Calculated properties

Crystal & Symmetry & Theory & Bulk elastic modulus [GPa] \\
\hline
WMo2 & P-1 & r2SCAN meta-GGA & 288 \\
Ta3W3Mo2 & Immm, no. 71 & r2SCAN meta-GGA & 264 \\
CaCu & P21/m, no. 11 & r2SCAN meta-GGA & 40 \\
Ru2In2Ga & P4/mbm & r2SCAN meta-GGA & 152 \\
Ba4AuAsO & Cmcm, no. 63 & r2SCAN+rVV10 & 40 \\
Ba2RuN2 & I4/mmm, no. 139 & r2SCAN meta-GGA & 61 \\
YFeRhSi2 & I-4m2, no. 119 & r2SCAN meta-GGA & 134 \\
Cs2S5O16 & P21, no. 4 & r2SCAN meta-GGA & 14 \\